Simulation summary

(110) face of molybdenum with a half monolayer of atomic oxygen adsorbed in threefold hollow positions (2×1 periodicity), full inhibitor layer of (dimethylamino)trimethylsilane (bound by SiMe3(NMe2) → SiC3H9* + C2H6N*), inhibitor coverage 1.1 nm⁻² (molecules), 1.82 nm² cell
functional: r2SCAN+rVV10
remark: sensitive to the site
⟨d(Si–O)⟩ for bonds to the surface: 1.70 Å
mean Bader charge of the largest adsorbed fragment of a molecule: 0.84 e
supercell dipole moment change from the uninhibited surface, positive when the positive end points to the vacuum: 1.41 e Å